First-principles data

compound	symmetry	case	functional	remark	result
perovskite-type GdRh3B	-	-2.4% [001] uniaxial strain	DFT (r2SCAN)	-	density of states within about 0.2 eV of the Fermi level 0.485 states/eV per atom; spin polarisation near the Fermi level 13.57 %; largest spin moment on one atom 6.831 μB
NbAl2	Fm-3m	-	DFT (PBEsol)	doubtful	density of states within about 0.2 eV of the Fermi level 1.104 states/eV per atom; mean Fermi velocity 3.802 10⁵ m/s
MoAg	Cmmm	+1.6% biaxial strain in the (001) plane	DFT (PBEsol)	-	density of states within about 0.2 eV of the Fermi level 0.759 states/eV per atom; mean Fermi velocity 5.424 10⁵ m/s; energy relative to the unstrained cell 8.673 meV/atom; mean in-plane stress, positive in tension 5.354 GPa
Ni4AuCuSn2	R-3m	(0001) in-plane biaxial strain of +3%	DFT (r2SCAN)	-	density of states within about 0.2 eV of the Fermi level 0.504 states/eV per atom
Cs2WI6	Fm-3m	-	DFT (LDA)	-	density of states within about 0.2 eV of the Fermi level 0.957 states/eV per atom
nickel monoaluminide (NiAl)	C2/m	(010) in-plane biaxial strain of +2%	LDA (VWN)	doubtful: the average over energy may be far from the value at the Fermi level itself, and can even change the other way	density of states within about 0.2 eV of the Fermi level 0.521 states/eV per atom
Nb4CN3	Pm-3m	-	PBEsol+SOC	-	density of states within about 0.2 eV of the Fermi level 0.475 states/eV per atom
B27 titanium monosilicide	-	uniaxially strained by +2% along [010], zero transverse strain	DFT (PBEsol)	-	density of states within about 0.2 eV of the Fermi level 0.283 states/eV per atom
LaIr3Si2	P6/mmm	-1% biaxial strain in the (0001) plane	rVV10	doubtful	density of states within about 0.2 eV of the Fermi level 0.332 states/eV per atom
BaNaP6	Cm	+2.25% shear strain between [001] and [010]	DFT (PBE)	-	density of states within about 0.2 eV of the Fermi level 0.189 states/eV per atom; energy relative to the unstrained cell 0.389 meV/atom; shear stress 0.224 GPa
monoclinic tungsten diphosphide	-	+4.5% [010]/[001] shear strain	DFT (PBEsol)	-	density of states within about 0.2 eV of the Fermi level 0.254 states/eV per atom; energy relative to the unstrained cell 7.303 meV/atom; shear stress 3.490 GPa
CdSiH3F3	Pmmm	-	DFT (PBE)	-	density of states within about 0.2 eV of the Fermi level 0.082 states/eV per atom
Ge5Si2C3	R3m	-	GFN1-xTB (tight binding)	-	density of states within about 0.2 eV of the Fermi level 0.124 states/eV per atom
TmN	Fm-3m	-	DFT (PBE)	-	density of states within about 0.2 eV of the Fermi level 3.506 states/eV per atom; mean Fermi velocity 0.724 10⁵ m/s; spin polarisation near the Fermi level -92.96 %; largest spin moment on one atom 1.715 μB
Ru2Co2CuAl3	P2/m	+1.5% biaxial strain in the (001) plane	DFT (PBE)	-	density of states within about 0.2 eV of the Fermi level 0.993 states/eV per atom; energy relative to the unstrained cell 4.474 meV/atom; mean in-plane stress, positive in tension 3.778 GPa
calcite-type vanadium borate	-	(0001) in-plane biaxial strain of -1.2%	DFT (PBEsol)	-	density of states within about 0.2 eV of the Fermi level 0.399 states/eV per atom; spin polarisation near the Fermi level 100 %; largest spin moment on one atom 1.545 μB; energy relative to the unstrained cell 3.382 meV/atom; mean in-plane stress, positive in tension -5.070 GPa
PtNiGe2	Pmn2_1	(001) in-plane biaxial strain of +0.5%	DFT (r2SCAN)	-	density of states within about 0.2 eV of the Fermi level 0.309 states/eV per atom; energy relative to the unstrained cell 0.429 meV/atom; mean in-plane stress, positive in tension 1.088 GPa
Ca3SiGe5	R3	-2.4% biaxial strain in the (0001) plane, other dimensions held	DFT (r2SCAN)	-	density of states within about 0.2 eV of the Fermi level 0.080 states/eV per atom
tantalum disilicide (TaSi2)	Fm-3m	-	DFT (PBEsol)	-	density of states within about 0.2 eV of the Fermi level 0.718 states/eV per atom; energy relative to the MoSi2 type structure 896.0 meV/atom
K4Cd2CS2	P4/mmm	at 1 GPa	revPBE	-	density of states within about 0.2 eV of the Fermi level 0.519 states/eV per atom
tungsten phosphide (WP)	P-6m2	-	DFT (r2SCAN)	-	density of states within about 0.2 eV of the Fermi level 0.386 states/eV per atom; mean Fermi velocity 6.683 10⁵ m/s
TiWN	P3m1	-	DFT (PBE)	-	density of states within about 0.2 eV of the Fermi level 0.404 states/eV per atom; mean Fermi velocity 5.420 10⁵ m/s
W2Mo	P-3m1	-	DFT (PBEsol)	-	density of states within about 0.2 eV of the Fermi level 0.499 states/eV per atom; mean Fermi velocity 7.926 10⁵ m/s
ordered In0.5Al0.5Te	R-3m	-	DFT (PBE)	-	density of states within about 0.2 eV of the Fermi level 0.183 states/eV per atom; mean Fermi velocity 6.863 10⁵ m/s
AgCuSnBi	P3m1	-	WC	-	density of states within about 0.2 eV of the Fermi level 0.391 states/eV per atom; mean Fermi velocity 8.439 10⁵ m/s
InLiO	P4/mmm	-	DFT (PBEsol)	-	density of states within about 0.2 eV of the Fermi level 0.141 states/eV per atom
Na3ScAs2	Cmmm	-	DFT (r2SCAN)	doubtful	density of states within about 0.2 eV of the Fermi level 0.282 states/eV per atom
MnRh2Sn	Fm-3m	on the lattice of MnRh2Ge	RPBE	-	density of states within about 0.2 eV of the Fermi level 0.476 states/eV per atom; mean Fermi velocity 4.289 10⁵ m/s; spin polarisation near the Fermi level -2.01 %; largest spin moment on one atom 3.647 μB
ScP	P63/mmc	-	rSCAN	-	density of states within about 0.2 eV of the Fermi level 0.123 states/eV per atom
CuGaSi	F-43m	-	DFT (r2SCAN)	-	density of states within about 0.2 eV of the Fermi level 0.236 states/eV per atom; mean Fermi velocity 9.055 10⁵ m/s
Fe2Ni2O	Cmmm	+1.5% uniaxial strain along [001]	DFT (PBE)	-	density of states within about 0.2 eV of the Fermi level 0.712 states/eV per atom; spin polarisation near the Fermi level -60.13 %; largest spin moment on one atom 2.953 μB
NbMoN2	P-3m1	(0001) in-plane biaxial strain of -1.5%	revPBE	-	density of states within about 0.2 eV of the Fermi level 0.450 states/eV per atom